Simulation summary

Q: What does r2SCAN give for an interstitial N atom in orthorhombic barium lanthanum oxide Ba2LaO3 in Immm (remark: with the framework broken)?
A: The binding energy of one added N atom is -0.04 eV.